DFT results

The (001) facet of RbGd₂CuS₄ [Cmcm, No. 63] (RbCuS termination above S, from the bulk band edges) was studied in r²SCAN, where its ionization potential equals 4.05 eV.

The (100) surface of PdO2 [Pnnm] (ending in O over Pd, from the bulk band edges) was studied in r²SCAN, where its ionization potential equals 7.38 eV.

The (100) facet of trirutile iron(III) tellurate (3 O termination above Fe₂Te, from the bulk band edges) was studied in HSE06, where its ionization potential equals 9.18 eV.

Within r²SCAN, the (130) facet of lithium indium double tungstate (LiInW₂O₈) [C2/c, No. 15] (O (out of LiO) termination above a half layer of O, a half layer of In₂W₂O₂, O, a half layer of O, O, O, Li (out of LiO) and WO, from the bulk band edges) is found to have an ionization potential of 8.61 eV.